Simulation summary

Formula  System  Theory  Remark  ⁶⁷Zn quadrupole coupling constant (C_Q) [MHz]  η$_Q$
am-InGaZnO$_4$  Zn atom (bonded to 4 O; 2.31 Å from the defect) at interstitial H (charge +1; as a hydroxyl; nearest metals Zn at 2.3 Å, Zn at 2.5 Å, In at 2.5 Å, In at 2.6 Å and In at 2.8 Å)  r²SCAN  such values missed their lab check; a learned potential made the glass  28.1  0.13